DFT results

Calculations on C4H7BrINS2 [Cc] (at 3 GPa) with rVV10 yield a lowest zone-center optical phonon frequency (negative if imaginary) of 47.76 1/cm.